First-principles data

Ti4In, (010) film, about 8 Å thick ({001} on the underlying tetragonal axes), with Tl for the outermost In
functional: DFT (PBEsol)
calculated band-gap energy: 0.00 eV

Sn3Ga3Au4 (P3m1), neutral vacant Sn site (VSn) (site 3 of 3), 40-atom simulation cell
functional: DFT (PBEsol)
average DOS within approximately ±0.4 eV of the Fermi level: 0.351 states/eV per atom